| Crystal | Case | Method | Remark | Result |
|---|---|---|---|---|
| SiCl$_{2}$I* → SiCl$_{2}$* + I* on the Si-terminated CoSi$_{2}$(111) surface | - | harmonic transition-state theory on rev-vdW-DF2 | this method missed its lab check on barriers | log10 of the forward rate constant in s⁻¹ at 200 °C 12.0; log10 of the forward rate constant in s⁻¹ at 300 °C 12.0; log10 of the forward rate constant in s⁻¹ at 400 °C 12.1; log10 of the backward rate constant in site⁻¹ s⁻¹ at 300 °C and unit coverages 8.3 |
| surface reaction CH$_{3}$CH$_{2}$C_ads → CH$_{3}$CHC_ads + H_ads on TiN(100), N/Ti termination | - | harmonic transition-state theory on RPBE//rev-vdW-DF2 | - | log10 of the forward rate constant in s⁻¹ at 200 °C 4.2; log10 of the forward rate constant in s⁻¹ at 300 °C 5.7; log10 of the forward rate constant in s⁻¹ at 400 °C 6.8; log10 of the backward rate constant in site⁻¹ s⁻¹ at 300 °C and unit coverages 8.3 |
| CH$_{3}$OH* dissociation to CH$_{3}$O* + H* at the (0001) surface of ruthenium | - | harmonic transition-state theory on rev-vdW-DF2 | this method missed its lab check on barriers | log10 of the forward rate constant in s⁻¹ at 200 °C 7.1; log10 of the forward rate constant in s⁻¹ at 300 °C 8.1; log10 of the forward rate constant in s⁻¹ at 400 °C 8.8; log10 of the backward rate constant in site⁻¹ s⁻¹ at 300 °C and unit coverages 1.8; log₁₀ of the surface reaction probability per collision from the gas phase at 300 °C -1.8 |
| SiH$_{2}$Cl* → SiH$_{2}$* + Cl* on Ru/Si-terminated RuSi(110) with the CsCl structure | - | harmonic transition-state theory on optB88-vdW//rev-vdW-DF2 | the same calculation in rev-vdW-DF2 missed its lab check on barriers | log10 of the forward rate constant in s⁻¹ at 200 °C 4.3; log10 of the forward rate constant in s⁻¹ at 300 °C 5.9; log10 of the forward rate constant in s⁻¹ at 400 °C 6.9; log10 of the backward rate constant in site⁻¹ s⁻¹ at 300 °C and unit coverages 10.9 |
| the reaction N2* → 2 N* on Mo(110) precovered with 7.1 NH per nm² | 1.12 nm² cell | harmonic transition-state theory on optB88-vdW//rev-vdW-DF2 | the same calculation in rev-vdW-DF2 missed its lab check on clean surfaces' barriers; the layer has a lower arrangement that the search missed; the layer rearranges into a higher form than its reference, and a lower one may exist; the search may have missed a lower arrangement of the layer | log10 of the forward rate constant in s⁻¹ at 200 °C 6.5; log10 of the forward rate constant in s⁻¹ at 300 °C 7.7; log10 of the forward rate constant in s⁻¹ at 400 °C 8.5; log10 of the backward rate constant in site⁻¹ s⁻¹ at 300 °C and unit coverages -11.2 |
| CCHCHCHO + O → CCHCHCO + OH reaction with all species adsorbed on W(110) | - | harmonic transition-state theory on optB88-vdW//rev-vdW-DF2 | the same calculation in rev-vdW-DF2 missed its lab check on barriers | log10 of the forward rate constant in s⁻¹ at 200 °C, per site at unit coverages -3.7; log10 of the forward rate constant in s⁻¹ at 300 °C, per site at unit coverages -0.8; log10 of the forward rate constant in s⁻¹ at 400 °C, per site at unit coverages 1.3; log10 of the backward rate constant in site⁻¹ s⁻¹ at 300 °C and unit coverages 5.0 |
| reaction Ta((CH3)3CN)(N(CH3)2)(NH3)* → Ta((CH3)3CN)(HN(CH3)2)(NH2)* on N-terminated ε-TaN(10-11) | - | harmonic transition-state theory on rev-vdW-DF2 | this method missed its lab check on barriers | log10 of the forward rate constant in s⁻¹ at 200 °C -1.5; log10 of the forward rate constant in s⁻¹ at 300 °C 1.1; log10 of the forward rate constant in s⁻¹ at 400 °C 2.8; log10 k$_{b}$(300 °C) in s⁻¹, backward reaction 0.0 |
| BH$_{3}$* + Cl* → BH$_{2}$* + HCl* over Rh(111) at an Cl precoverage of 4.0 per nm² | 1.01 nm² surface supercell | harmonic transition-state theory on RPBE//rev-vdW-DF2 | only an estimate, as no saddle converged | log10 of the forward rate constant in s⁻¹ at 200 °C, per site at unit coverages 5.2; log10 of the forward rate constant in s⁻¹ at 300 °C, per site at unit coverages 6.7; log10 of the forward rate constant in s⁻¹ at 400 °C, per site at unit coverages 7.8 |
| the reaction hfac* → CF3CCHC(CF3)O* + O* on Al-terminated θ-CuAl2(001) | hfac: hexafluoroacetylacetonate | harmonic transition-state theory on rev-vdW-DF2 | this method missed its lab check on barriers; the surface itself rearranges | log10 of the forward rate constant in s⁻¹ at 200 °C 10.9; log10 of the forward rate constant in s⁻¹ at 300 °C 11.3; log10 of the forward rate constant in s⁻¹ at 400 °C 11.6; log10 of the backward rate constant in site⁻¹ s⁻¹ at 300 °C and unit coverages -0.2 |
| dissociation of adsorbed cyclo[CCH$_{2}$CH$_{2}$CHCCH$_{2}$CH$_{2}$CH] into cyclo[CCH$_{2}$CH$_{2}$CHCCHCH$_{2}$CH]* and H* on Ir(111) | - | harmonic transition-state theory on optB88-vdW//rev-vdW-DF2 | the same calculation in rev-vdW-DF2 missed its lab check on barriers | log10 of the forward rate constant in s⁻¹ at 200 °C 9.6; log10 of the forward rate constant in s⁻¹ at 300 °C 10.2; log10 of the forward rate constant in s⁻¹ at 400 °C 10.7; log10 of the backward rate constant in site⁻¹ s⁻¹ at 300 °C and unit coverages 6.3 |
| surface step Al(CH$_{3}$)$_{3}$* + ScBr$_{3}$* → Al(CH$_{3}$)$_{3}$Br* + ScBr$_{2}$* on the Al/Sc-terminated (111) face of Al$_{3}$Sc | - | harmonic transition-state theory on r2SCAN+rVV10//rev-vdW-DF2 | the same calculation in rev-vdW-DF2 missed its lab check on barriers; the saddle is only one stage's, and another may be higher; DFT didn't follow the whole path | log10 of the forward rate constant in s⁻¹ at 200 °C, per site at unit coverages 1.8; log10 of the forward rate constant in s⁻¹ at 300 °C, per site at unit coverages 4.0; log10 of the forward rate constant in s⁻¹ at 400 °C, per site at unit coverages 5.6 |
| SiCl$_{2}$CH$_{2}$CHCH$_{2}$* → CH$_{2}$CHCH$_{2}$* + SiCl$_{2}$* on Si-terminated RhSi(011) (MnP-type, b < a < c) | - | harmonic transition-state theory on RPBE//rev-vdW-DF2 | - | log10 of the forward rate constant in s⁻¹ at 200 °C 12.1; log10 of the forward rate constant in s⁻¹ at 300 °C 12.5; log10 of the forward rate constant in s⁻¹ at 400 °C 12.7; log10 of the backward rate constant in site⁻¹ s⁻¹ at 300 °C and unit coverages 7.5 |
| TaCl5* + AlCl3* → AlCl4* + TaCl4* on Al3Ta(110) (Al termination) | - | harmonic transition-state theory on rev-vdW-DF2 | this method missed its lab check on barriers; close to its periodic image, so may depend on the cell's size; the barrier may be too low, as DFT didn't follow the whole path | log10 of the forward rate constant in s⁻¹ at 200 °C, per site at unit coverages 5.4; log10 of the forward rate constant in s⁻¹ at 300 °C, per site at unit coverages 6.6; log10 of the forward rate constant in s⁻¹ at 400 °C, per site at unit coverages 7.4 |
| splitting of Al(C$_{2}$H$_{5}$)Br$_{2}$* into AlBr$_{2}$* and C$_{2}$H$_{5}$* on the Al$_{3}$Ti(110) surface with aluminum as the outermost layer | - | harmonic transition-state theory on r2SCAN+rVV10//rev-vdW-DF2 | the same calculation in rev-vdW-DF2 missed its lab check on barriers | log10 of the forward rate constant in s⁻¹ at 200 °C 8.9; log10 of the forward rate constant in s⁻¹ at 300 °C 9.5; log10 of the forward rate constant in s⁻¹ at 400 °C 9.9; log10 of the backward rate constant in site⁻¹ s⁻¹ at 300 °C and unit coverages 11.7; log₁₀ of the surface reaction probability per collision from the gas phase at 300 °C 0.0 |
| SiH$_{2}$OH* dissociation to SiHOH* + H* over the hexagonal MoSi$_{2}$(10$\bar{1}$1) surface with Si termination | - | harmonic transition-state theory on r2SCAN+rVV10//rev-vdW-DF2 | the same calculation in rev-vdW-DF2 missed its lab check on barriers; the surface itself rearranges; no saddle was found on the path | log10 of the forward rate constant in s⁻¹ at 200 °C 11.5; log10 of the forward rate constant in s⁻¹ at 300 °C 12.1; log10 of the forward rate constant in s⁻¹ at 400 °C 12.5 |
| reaction ring-C6* → chain-C6* on Si-terminated tetragonal WSi2(112) | chain-C6: a chain of bare carbon atoms, ring-C6: a ring of bare carbon atoms | harmonic transition-state theory on rev-vdW-DF2 | this method missed its lab check on barriers; the surface itself rearranges; a pose that displaces a surface atom is lower | log10 of the forward rate constant in s⁻¹ at 200 °C 1.8; log10 of the forward rate constant in s⁻¹ at 300 °C 3.9; log10 of the forward rate constant in s⁻¹ at 400 °C 5.4 |
| dissociation of SiH$_{3}$OCH(CH$_{2}$N(CH$_{3}$)$_{2}$)(CH$_{3}$)* into SiH$_{2}$OCH(CH$_{2}$N(CH$_{3}$)$_{2}$)(CH$_{3}$)* and H* on Cu(111) | - | harmonic transition-state theory on RPBE//rev-vdW-DF2 | it probably has a faster way to split; DFT didn't follow the whole path; the reactant is unbound in this method, so this means little | log10 of the forward rate constant in s⁻¹ at 200 °C 5.6; log10 of the forward rate constant in s⁻¹ at 300 °C 6.7; log10 of the forward rate constant in s⁻¹ at 400 °C 7.4 |
| CH$_{3}$CH(CH$_{2}$)CH$_{3}$ detachment on Al/Ir-terminated IrAl(110) (Al(CH$_{3}$CH(CH$_{2}$)CH$_{3}$)(acac) → Al(acac) + CH$_{3}$CH(CH$_{2}$)CH$_{3}$, all species adsorbed) | acac: acetylacetonate | harmonic transition-state theory on RPBE//rev-vdW-DF2 | - | log10 of the forward rate constant in s⁻¹ at 200 °C 13.0; log10 of the forward rate constant in s⁻¹ at 300 °C 13.1; log10 of the forward rate constant in s⁻¹ at 400 °C 13.1; log10 of the backward rate constant in site⁻¹ s⁻¹ at 300 °C and unit coverages 3.8 |
| reaction cyclo[CCHCHCHCH]* → cyclo[CCCHCHCH]* + H* on Si-terminated C49-TiSi2(021) (axes a < c < b) | - | harmonic transition-state theory on RPBE//rev-vdW-DF2 | - | log10 of the forward rate constant in s⁻¹ at 200 °C 13.0; log10 of the forward rate constant in s⁻¹ at 300 °C 13.1; log10 of the forward rate constant in s⁻¹ at 400 °C 13.1; log10 of the backward rate constant in site⁻¹ s⁻¹ at 300 °C and unit coverages 9.5 |
| AlH(CH$_{3}$)Cl* → Al(CH$_{3}$)Cl* + H* on the Al-terminated RuAl(100) surface | - | harmonic transition-state theory on r2SCAN+rVV10//rev-vdW-DF2 | the same calculation in rev-vdW-DF2 missed its lab check on barriers | log10 of the forward rate constant in s⁻¹ at 200 °C 1.0; log10 of the forward rate constant in s⁻¹ at 300 °C 3.2; log10 of the forward rate constant in s⁻¹ at 400 °C 4.8; log10 of the backward rate constant in site⁻¹ s⁻¹ at 300 °C and unit coverages 11.3; log₁₀ of the surface reaction probability per collision from the gas phase at 300 °C 0.0 |
| the reaction SiOH* → OH* + Si* on Si-terminated Mo3Si(110) | - | harmonic transition-state theory on rev-vdW-DF2 | this method missed its lab check on barriers | log10 of the forward rate constant in s⁻¹ at 200 °C 7.8; log10 of the forward rate constant in s⁻¹ at 300 °C 8.6; log10 of the forward rate constant in s⁻¹ at 400 °C 9.2; log10 of the backward rate constant in site⁻¹ s⁻¹ at 300 °C and unit coverages 8.1 |
| surface step Al(CH$_{3}$)$_{2}$Cl$_{2}$* + CoCl* → Al(CH$_{3}$)Cl$_{2}$* + Co(CH$_{3}$)Cl* on the Al/Co-terminated (110) face of CoAl | - | harmonic transition-state theory on RPBE//rev-vdW-DF2 | a bond is so stretched that an adsorbate may be little more than its pieces; a pose with a barely broken bond is lower; the program warned about an electronic state; further bonds break past the saddle | log10 of the forward rate constant in s⁻¹ at 200 °C, per site at unit coverages 1.6; log10 of the forward rate constant in s⁻¹ at 300 °C, per site at unit coverages 3.4; log10 of the forward rate constant in s⁻¹ at 400 °C, per site at unit coverages 4.7 |
| MoO$_{2}$Cl$_{2}$* → MoO$_{2}$Cl* + Cl* on the Si-terminated Mo$_{5}$Si$_{3}$(110) surface | - | harmonic transition-state theory on RPBE//rev-vdW-DF2 | the barrier may be too low, as DFT didn't follow the whole path; it probably has a faster way to split | log10 of the forward rate constant in s⁻¹ at 200 °C 11.3; log10 of the forward rate constant in s⁻¹ at 300 °C 11.7; log10 of the forward rate constant in s⁻¹ at 400 °C 12.0; log10 of the backward rate constant in site⁻¹ s⁻¹ at 300 °C and unit coverages 3.8; log₁₀ of the surface reaction probability per collision from the gas phase at 300 °C -1.8 |
| breakdown of Rh(CH$_{2}$CHCH$_{2}$)(CH$_{2}$CHCH) already adsorbed on Al/Rh-terminated RhAl(110) into Rh(CH$_{2}$CHCH$_{2}$)* and CH$_{2}$CHCH* | - | harmonic transition-state theory on optB88-vdW//rev-vdW-DF2 | the same calculation in rev-vdW-DF2 missed its lab check on barriers; no saddle, as the path falls straight to the products | log10 of the forward rate constant in s⁻¹ at 200 °C 1.9; log10 of the forward rate constant in s⁻¹ at 300 °C 3.8; log10 of the forward rate constant in s⁻¹ at 400 °C 5.2; log10 of the backward rate constant in site⁻¹ s⁻¹ at 300 °C and unit coverages 12.4 |